| Formula | Space group | Case | Method | Remark | Result |
|---|---|---|---|---|---|
| trigonal HfZrSe3Te | P-3m1, #164 | Br dopant on a Se site (site 1 of 3), 1-in-18 replacement | HSE06+D3(BJ) | - | density of states within about 0.4 eV of the Fermi level 0.208 states/eV per atom |
| YbSi3 | I4/mmm | neutral H interstitial, 64-atom cell | r2SCAN+D3(BJ) | - | density of states within about 0.4 eV of the Fermi level 0.714 states/eV per atom |
| monoclinic Bi4Fe8SO17 | Pm, #6 | - | DFT-PBEsol | not the ground state; doubtful: the moment doesn't fit the electron count, so bands are partly filled on this k-mesh | density of states within about 0.4 eV of the Fermi level 0.595 states/eV per atom; spin polarisation near the Fermi level -44.82 %; largest spin moment on one atom 3.608 μB |
| Ag2CuAl9 | P-3 | neutral Cu-on-Ag antisite, 36-atom cell | DFT-PBEsol | - | density of states within about 0.4 eV of the Fermi level 0.367 states/eV per atom |
| orthorhombic Ag2PO4 | Fddd, #70 | As dopant on a P site, 1-in-6 replacement | DFT-PBEsol | - | density of states within about 0.4 eV of the Fermi level 0.385 states/eV per atom |
| YZrB4 | P6/mmm | - | OFR2 | - | density of states within about 0.4 eV of the Fermi level 0.238 states/eV per atom |
| La6SnP2Se3 | P-1 | neutral Se interstitial, 36-atom cell | DFT-HSE06 | - | density of states within about 0.4 eV of the Fermi level 0.290 states/eV per atom |
| 1T-SiTe2 | - | - | optPBE-vdW | - | density of states within about 0.4 eV of the Fermi level 0.507 states/eV per atom |
| rhombohedral BiGaSnTe | R3m, #160 | neutral Bi vacancy, 28-atom supercell | HSE06+D3(BJ) | - | density of states within about 0.4 eV of the Fermi level 0.146 states/eV per atom |
| rhombohedral KPtF6 | R-3m, #166 | - | DFT-PBEsol | - | density of states within about 0.4 eV of the Fermi level 0.925 states/eV per atom |
| NbWS3Se | Pm | neutral Nb vacancy, 36-atom cell | r2SCAN+D3(BJ)+SOC | - | density of states within about 0.4 eV of the Fermi level 0.436 states/eV per atom |
| triclinic NbMoS3Se | P1, #1 | Cl dopant on a Se site, 1-in-6 replacement | rev-vdW-DF2 | - | density of states within about 0.4 eV of the Fermi level 0.482 states/eV per atom |
| Ti6RuAlC4 | P-6m2 | Si substituting for Al, 1 in 4 | DFT-r2SCAN | - | density of states within about 0.4 eV of the Fermi level 0.363 states/eV per atom |
| trigonal Ru5Ni3 | P3m1, #156 | Cu dopant on a Ru site (site 2 of 5), x_Cu = 20% | DFT-PBEsol | - | density of states within about 0.4 eV of the Fermi level 1.266 states/eV per atom; spin polarisation near the Fermi level -14.35 %; net spin moment of the cell 0.813 μB; largest spin moment on one atom 0.443 μB |
| trigonal HfZrPtTe6 | P3m1, #156 | neutral Te vacancy (site 3 of 6), 36-atom supercell | MS0 | doubtful: the average over energy may be far from the value at the Fermi level itself, and can even change the other way | density of states within about 0.4 eV of the Fermi level 0.352 states/eV per atom |
| Cu3Au-type Ni3Sn | - | Na dopant on a Ni site, 1-in-24 replacement | HISS | - | density of states within about 0.4 eV of the Fermi level 0.283 states/eV per atom |